Calculated properties

[PBE+D3(BJ)] In₂SeS (R3m): average electron effective mass = 0.11 m_e
[DFT-PBE] Sn₃S₂Se₄ (R3), free-standing 2D crystal, 2 layers: average electron effective mass = 0.33 m_e
[PBE+D3(BJ)] In₄GaP₅ (indium gallium phosphide) (Imm2): average electron effective mass = 0.07 m_e
[DFT-PBEsol] Sn₃GeF₈ (C2): average electron effective mass = 0.72 m_e
[DFT-r2SCAN] MgZn₅Al₄N₈ (magnesium zinc aluminum nitride) (C2): average electron effective mass = 0.29 m_e
[DFT (LDA)] CSi₁₁ (C2) (remark: doubtful: it relaxed to a cell whose proportions differ from the given one's by over 8%): average electron effective mass = 0.34 m_e
[DFT-PBE] SiGeCOS (Cc) (remark: doubtful): average electron effective mass = 0.63 m_e
[rev-vdW-DF2] 2H-WSSe, free-standing 2D crystal, 2 layers (remark: doubtful): average electron effective mass = 0.62 m_e
[PBE+D3(BJ)] 3R-MoSe₂, free-standing 2D crystal, 4 layers: average electron effective mass = 0.65 m_e
[DFT-PBE] Bi₂VSbO₈ (P-1): average electron effective mass = 0.52 m_e
[PBE+D3(BJ)] CdCl₂ (cadmium chloride) (R-3m), free-standing 2D crystal, 4 layers: average electron effective mass = 0.38 m_e
[DFT-PBE] CsK3Se6 (Cm): average electron effective mass = 0.54 m_e
[PBE+D3] BaSrH3NO6 (P-6): average electron effective mass = 3.11 m_e
[vdW-DF-C09] Bi₄Se₃S₃ (P2/m): average electron effective mass = 0.13 m_e
[rev-vdW-DF2] BN (P-6m2), sheet, 4 layers: average electron effective mass = 0.53 m_e
[DFT (LDA)] Sb₂Se₃ (Pnma), free-standing 2D crystal, 2 layers: average electron effective mass = 0.19 m_e